First-principles data

Compound, Symmetry, System, Theory, O vacancy's donor level below the conduction-band bottom [eV], "Defect's deepest level, from the nearer band edge [eV]"
trigonal BaZnO₂, P3₁21, missing oxygen atom, "r2SCAN, against HSE06's band edges", 1.54, 1.95